DFT results

Task: estimate the LAK on r2SCAN geometries result for Se-substituted 3C-SiC (F-43m, 1.56% of the C sublattice, dopant concentration 7.6×10²⁰ cm⁻³) (non-SOC calculation, ordered array of neutral impurities, host at its undoped r2SCAN lattice constants) (remark: not checked against measurements).
Answer: spectral weight kept by the unfolded band (at the Fermi surface) 70 %, share of the band on Se (at the Fermi surface) 3.2 % and share of the band on the replaced atom before doping (at the Fermi surface) 0.4 %

Task: estimate the LAK on r2SCAN geometries result for diamond-structure Ge (Fd-3m) in which Mg replaces 1.56% of the atoms (N_Mg = 6.8×10²⁰ cm⁻³) (neutral dopants on a regular lattice, r2SCAN cell of the dopant-free crystal, SOC off, L valley used for the CBM) (remark: not checked against measurements; the band is ill-defined at some k-points).
Answer: spectral weight kept by the unfolded band (at the Fermi surface) 58 %, share of the band on Mg (at the Fermi surface) 2.9 % and share of the band on the replaced atom before doping (at the Fermi surface) 1.6 %